B4PN3 in P-43m
functional: PET-OMAD-S (machine-learned potential)
formation energy from the elements: -0.65 eV per atom

TiO2 in P3121
functional: SCAN
remark: doubtful: it includes the strain energy of another functional's geometry
formation energy from the elements: -3.23 eV per atom
experiment: TiO2 (phase not stated): formation enthalpy -944.7 kJ/mol (298 K)